Calculated properties

MoTa6 (R-3m) was studied in DFT-PBEsol, where its electronic DOS in a window of about ±0.4 eV centered on the Fermi energy equals 1.169 states/eV per atom.

A neutral Ba vacancy (18-fold site) in Ba3Au9Sn2 (C2/m) (28-atom cell) was studied in optPBE-vdW, where its electronic DOS in a window of about ±0.4 eV centered on the Fermi energy equals 0.380 states/eV per atom.

Within BEEF-vdW, a F-for-B substitution (F_B) in AlB2-type B2Mo (1/16 substitution) is found to have an electronic DOS in a window of about ±0.4 eV centered on the Fermi energy of 0.469 states/eV per atom.

A Zr-for-W substitution (Zr_W) (site 3 of 3) in C3N4Nb4W3 (P3m1) (8.33% Zr-doped) was studied in hybrid DFT (HSE06), where its electronic DOS in a window of about ±0.4 eV centered on the Fermi energy equals 0.154 states/eV per atom.